## AlCr₂ScO₆ in R3
GGA-PBEsol results
B0: 224 GPa

## Cd₂Li₂PSb in R3m
BEEF-vdW results
B0: 42 GPa

## AlFeRuMn in F4̄3m
GGA-PBEsol results
remark: not the ground state
B0: 221 GPa

## Tl2CrF6 in P-3m1
GGA-PBEsol results
B0: 29 GPa

## IrZrSi in Pnma, lattice parameters set to NbIrSi values
GGA-PBEsol results
B0: 300 GPa

## PbCaTe₂ in P4/mmm, lattice parameters set to CaSnTe₂ values
GGA-PBEsol results
B0: 50 GPa

## Mo₅Mn₄V in P4/mmm
PET-OMat-S (machine-learned potential) results
B0: 195 GPa

## InPtCu₇ in Imm2
MACE-MPA-0 (machine-learned potential) results
B0: 128 GPa

## AgPdZr in I4mm
MACE-MPA-0 (machine-learned potential) results
B0: 135 GPa

## PtCr in Pmma
PET-OMat-S (machine-learned potential) results
remark: not the ground state
B0: 225 GPa

## TiFe5 in F-43m
r²SCAN results
remark: doubtful
B0: 157 GPa

## Bi in I4/mmm
optB88-vdW results
remark: doubtful
B0: 49 GPa
expt.: Bi (I, R-3m): bulk modulus = 31.5 GPa

## GaZn₄Pt₂Si in P6̄2m
PET-MAD-S 1.6 (machine-learned potential) results
B0: 124 GPa

## Nb₃TiB₄ in Pmm2
r²SCAN results
B0: 258 GPa

## Y₃GeC in Pm3̄m
PET-OMat-S (machine-learned potential) results
B0: 81 GPa

## TiBa₂GeO₆ in P4/mmm
SevenNet-0 (machine-learned potential) results
B0: 153 GPa